Simulation summary

Formula  Case  Theory  Remark  Harmonic frequency [1/cm]
a-SiO₂ terminated by OH at an areal density of 4.1 nm⁻²  band of the bend of OH bonded to Si (mixed with the Si-O stretch of OH bonded to Si; umbrella of SiH3 bonded to O; the 2nd highest in wavenumber of 3 such; one mode per cell) at the reacting site after the step O-H* + SiH3(NiPr2) → O-SiH3* + HNiPr2, A_cell = 1.5 nm²  rev-vdW-DF2  such values missed their lab check in r2SCAN+rVV10; one small patch, and a learned potential made the glass; the product may have lower forms  973
(2×1)-reconstructed Si(100) surface with each dimer atom capped by a single H  gain peak (mostly the umbrella of CH3 bonded to C) in the infrared difference spectrum (after less before, reacting groups only, field normal to the surface, 20 cm-1 line width) of the step Si-H* + Hf(NEtMe)4 → Si-Hf(NEtMe)3* + HNEtMe, A_cell = 1.2 nm²  r2SCAN+rVV10  the product may have lower forms  1383